First-principles data

L21 ZrRu2Sn was studied in HISS, where its volume equals 16.3 Å³ per atom. Ge5 Sn1 [#8] was studied in HSE, where its volume equals 24.9 Å³ per atom. Co1 Ga5 La1 [#123] was studied in r²SCAN, where its volume equals 18.5 Å³ per atom. Mo1 Ta4 W1 [#123] was studied in HSE, where its volume equals 17.2 Å³ per atom. Within vdW-DF2, Hg1 Mg2 S4 Zn1 [#160] is found to have a volume of 24.2 Å³ per atom. Within r²SCAN, IrB (iridium monoboride) [#63] is found to have a volume of 10.3 Å³ per atom. Ir1 Ni1 Si3 W1 [#25] was studied in PET-OMat-S (machine-learned potential), where its volume equals 15.3 Å³ per atom. Within PET-OMAD-S+D3(BJ) (machine-learned potential), Ba4 C2 Cu1 Li1 O10 [#121] (ε_[100] = +1.5%, uniaxial) is found to have a volume of 13.6 Å³ per atom.